According to PBE, tetragonal AuCsCl₃ perovskite (space group I4/mmm) has a formation energy of -1.10 eV/atom.

At the r²SCAN0 level, Pd₃P₂S₈ (space group P3̄m1) shows a lattice constant a of 7.048 Å and a lattice constant c of 7.301 Å. Experiment gives Pd3P2S8 (P-3m1) a = 6.836, c = 7.239 Å (trigonal, single crystal).

At the B3LYP level, β-Ge3N4 (space group P63/m) shows a formation energy of 0.03 eV/atom. Measurements on Ge3N4 (phase not stated) find a formation enthalpy of -65.3 kJ/mol (298 K).

According to optB88-vdW, Nb₆K₄O₁₇ (space group Pna2₁) has a formation energy of -2.83 eV/atom.